compound & symmetry & system & measured & theory & remark & result \\
\hline
RbLuAg8Sb4 & C2/m & - & - & GGA-PBE & - & ΔE_f -0.13 eV/atom \\
AgCu3InBi & P-6m2 & - & - & GGA-PBE & - & V/N 18.7 Å^3/atom \\
ordered Hf0.6Zr0.4N & R-3m & +3% strain applied along the [010] axis & - & rSCAN & - & V/N 11.8 Å^3/atom \\
ordered Mg0.25Cd0.75Se & Amm2 & +3% strain applied along the [100] axis & - & GGA-PBE & - & longest center-to-vertex distance in the Cd coordination polyhedron 2.699 angstrom; average strain perpendicular to the loading direction -1.055 % \\
FeCoNi2 & I-4m2 & - & - & MACE-MPA-0 (machine-learned potential) & - & V/N 11.2 Å^3/atom \\
TiVO4 & I-4m2 & relaxed from F222 & - & SevenNet-0 (machine-learned potential) & - & ΔE relative to Pmc21 -4.69 meV per atom \\
ordered NiGe0.5Si0.5 & Pmc21 & biaxially strained by +1.2% in the (001) plane & - & GGA-PBEsol & - & longest center-to-vertex distance in the Ni coordination polyhedron 2.772 angstrom; ε_zz (z normal to the (001) plane) -1.031 % \\
ordered Ga0.5Al0.5 & C2/m & +3% equibiaxial strain in (001), other strain components zero & - & r²SCAN & - & average v_F 13.46 10⁵ m/s; E(ε) − E(0) 14.81 meV per atom; mean in-plane stress (negative in compression) 4.415 GPa \\
PtPdGeSi & P21 & - & - & LDA & - & DOS within ~0.2 eV of E_F 0.266 states/eV per atom \\
Pb6C5 & C2/m & - & - & MS2 & doubtful: it includes the strain energy of another functional's geometry & ΔE_f 1.59 eV/atom \\
ordered CdS0.5Se0.5 & P-4m2 & - & - & HSE & - & theoretical band gap 1.68 eV \\
ordered Sn0.375Ge0.375Si0.25 & P3m1 & - & - & LDA & - & ΔE_f 0.14 eV/atom \\
B2Al4NAs5 & P3m1 & - & - & GGA-PBEsol & - & V/N 18.4 Å^3/atom \\
CsCl-type ScRu & - & - & Young's modulus = 155 GPa (B2) & PET-OMat-S (machine-learned potential) & - & modulus of rigidity (Hill average) 44.41 GPa; E_VRH 120.2 GPa; C11 214.1 GPa; C12 98.25 GPa; C44 37.14 GPa; Hill-averaged Poisson ratio 0.354 \\
VHfS2Se2 & - & 2D form & - & LDA & - & theoretical band gap 0.00 eV \\
GeSc4Te7 & P-3m1 & - & - & LDA & - & electron effective mass 0.59 m_e \\
AlB3N4 & Pmm2 & at 1 GPa & - & PBE+D3(BJ) & - & V/N 10.0 Å^3/atom \\
ordered Ba0.5Sr0.25Ca0.25TiO3 & I4/mmm & biaxially strained by -1% in the (110) plane & - & LDA & doubtful & E(ε) − E(0) 2.828 meV per atom \\
WMo3 & P4/mmm & +0.75% biaxial strain in the (001) plane & - & GGA-PBEsol & - & V/N 15.6 Å^3/atom \\
ordered TiSi0.5Ge0.5 & C2/m & biaxially strained by +2.4% in the (001) plane & - & PET-MAD-S 1.6 (machine-learned potential) & - & V/N 15.6 Å^3/atom \\
ordered Sn0.5Ge0.5Bi2S4 & - & 2D form & - & GGA-PBE & doubtful & work function φ 6.07 eV \\
V4CN3 & P3m1 & at 1.5 GPa & - & optB88-vdW & - & DOS within ~0.2 eV of E_F 0.747 states/eV per atom \\
SnGeBi2Te5 & R3m & - & - & HSE & doubtful: the gap is so narrow that the bands may be crossed or inverted & theoretical minimum direct energy gap 0.173 eV \\
InTe & Fm-3m & - & - & LDA & - & DOS within ~0.2 eV of E_F 0.424 states/eV per atom \\